Simulation summary

r2SCAN gives tellurium on the selenium site (site 2 of 6) in HfZrTaSe<sub>6</sub> (space group P3m1) (1 in 24) (remark: doubtful: it includes the strain energy of another functional's geometry) a substitution energy of 0.98 eV.